First-principles data

the reaction CHNH* → CH* + NH* on Al-terminated θ-CuAl2(001)
functional: harmonic transition-state theory on RPBE//rev-vdW-DF2
lg(k_fwd/s⁻¹) at 200 °C: 2.6
lg(k_fwd/s⁻¹) at 300 °C: 4.5
lg(k_fwd/s⁻¹) at 400 °C: 5.7
log₁₀(k_−1/s⁻¹), reverse step, per site with θ = 1 for each reacting adsorbate, T = 300 °C: -8.0